r2SCAN0 gives LuRbCs<sub>2</sub>Cl<sub>6</sub> in Fm-3m a volume of 36.3 Å3/atom.
r²SCAN gives RuScBa<sub>2</sub>O<sub>6</sub> in I4/mmm a volume of 13.5 Å3/atom.